Simulation summary

| Compound | Symmetry | System | Theory | Ionization energy [eV] |
|---|---|---|---|---|
| MoSSe | #8 | ultrathin sheet, thickness 1 layer | vdW-DF | 5.81 |